Calculations on KTlTeSe4 [Cm] (biaxially strained by +0.8% in the (001) plane) with PBEsol yield a volume of 28.9 Å³/atom.
With r²SCAN, we obtain for Sn4STe3 [R-3m] (-1% uniaxial strain along [11-20]) a volume of 30.1 Å³/atom.
Calculations on Ta2Mo3C2N3 [P3m1] with SevenNet-l3i5 (machine-learned potential) (remark: without LO-TO splitting) yield a highest zone-center phonon of 670 cm-1.
With SCAN, we obtain for Sc4S2TeSeH4 [C2/m] a calculated smallest direct gap of 1.251 eV.